Computed values

Compound; Functional; Result
deuterium dissolved in a dilute Ir–Rh alloy (220 ppm Rh) at 440 °C; our DFT code (LDA); "migration barrier height 0.476 eV; trap binding energy Eb 0.140 eV; log10(KS,app [mol/(m³ Pa^½)]) -5.22; log₁₀ of the gas permeability in mol/(m·s·Pa^(1/2)) -15.43"
H in W with 30 ppm vacancies at 500 °C; VASP (PBEsol); "migration barrier height 0.151 eV; trap binding energy Eb 1.34 eV; log₁₀ of the apparent diffusion constant in m²·s⁻¹ -12.90; log10(KS,app [mol/(m³ Pa^½)]) -1.06"
deuterium dissolved in a dilute Cu–Rh alloy (220 ppm Rh) at 160 °C; PBE; "migration barrier height 0.341 eV; trap binding energy Eb 0.194 eV"